DFT results

Calculations on intermetallic HfNb11 (010) (#65) (20.9 Å film) with HSE06 hybrid DFT yield a calculated band gap E_g of 0.00 eV. With HSE06 hybrid DFT, we obtain for intermetallic AgCu3Al3 (11-20) (#160) (5.5 Å film) a calculated band gap E_g of 0.00 eV. Calculations on the (010) surface of Ti3C2O (C2/m) (13.6 Å film) with DFT (PBEsol) yield a calculated band gap E_g of 0.00 eV. Calculations on Zr2WTiTe8 (C2/m) with DFT-LDA yield a calculated band gap E_g of 0.00 eV. With HSE06+D3, we obtain for Ga3InSe2Te2 (#8) a calculated band gap E_g of 0.97 eV. Calculations on intermetallic Ir3Zn (100) (#139) (7.6 Å film) with HSE06 hybrid DFT yield a calculated band gap E_g of 0.00 eV. With HSE12, we obtain for intermetallic Ti2CuAl4 (11-20) (#160) (5.6 Å film) a calculated band gap E_g of 0.00 eV. With HSE06 hybrid DFT, we obtain for Y2NiGe2 (C2/m) a calculated band gap E_g of 0.00 eV. Calculations on a sheet of HfSn2S6 (P-31m) (1 layer) with rVV10 yield a calculated band gap E_g of 0.93 eV. With LC-ωPBE, we obtain for Ag2GeSeTe2 (#36) a calculated band gap E_g of 5.10 eV. Calculations on a sheet of CoC4N2H8O4 (C2/m) (1 layer) with r2SCAN+rVV10 yield a calculated band gap E_g of 1.45 eV. With DFT (PBEsol), we obtain for the (110) surface of MgTaRh2 (P4/mmm) (8.6 Å film) a calculated band gap E_g of 0.00 eV. With r2SCAN meta-GGA, we obtain for a (001)-oriented film of Sr3Au2Ge2 (strontium gold germanide) (about 14 Å thick (on the ordered crystal's own axes), with Na for the outermost Sr) a calculated band gap E_g of 0.00 eV. With HSE06 hybrid DFT, we obtain for intermetallic PtNi3 (#166) a calculated band gap E_g of 0.00 eV. Calculations on a (110) film of Ca2YZn3 (about 8 Å thick) with MS-B86bl yield a calculated band gap E_g of 0.00 eV. With DFT (PBEsol), we obtain for FeNi5Pt8In2 (Fmmm) a calculated band gap E_g of 0.00 eV. Calculations on a (001) slab of Zn2ZrGe2 (zinc zirconium germanide) (#63) (7.6 Å film) with HISS yield a calculated band gap E_g of 0.00 eV. Calculations on α-Ga2O3 (11-20) (7.5 Å film) with HSE06 hybrid DFT yield a calculated band gap E_g of 3.35 eV. In experiments on bulk Ga2O3 (α, corundum, R-3c), the band gap is 5.1 eV. With HSE06 hybrid DFT, we obtain for a (100)-oriented film of intermetallic CaCu9Cd2 (about 8 Å thick) a calculated band gap E_g of 0.00 eV. With HSE06 hybrid DFT, we obtain for a (11-20) slab of CsIrS2 (cesium iridium sulfide) (#194) (7.5 Å film) a calculated band gap E_g of 1.49 eV. With DFT-LDA, we obtain for Rb2PbO3 (Pnma) a calculated band gap E_g of 1.41 eV. With r2SCAN+SOC, we obtain for a (11-20) slab of Mg4PtPdGe2 (magnesium platinum palladium germanide) (#187) (8.8 Å film) a calculated band gap E_g of 0.00 eV. With HSE06 hybrid DFT, we obtain for intermetallic Fe3Pt2Ni (101) (#123) (10.3 Å film) a calculated band gap E_g of 0.00 eV. Calculations on intermetallic Mg4PdAu2 (0001) (#166) (21.9 Å film) with HSE06 hybrid DFT yield a calculated band gap E_g of 0.00 eV.